[r2SCAN+rVV10] Lu2Ni2Pb [I41/amd]: degree of current spin polarization (negative when minority-spin dominated) = 0.0 %, r.m.s. velocity on the Fermi surface = 5.48 10⁵ m/s, ħω_p (minimum over directions) = 2.10 eV, ρλ = 13.6 10⁻¹⁶ Ω m², resistivity × electron MFP, best axis = 10.0 10⁻¹⁶ Ω m², resistivity–mean free path product along the least favorable axis = 47.3 10⁻¹⁶ Ω m²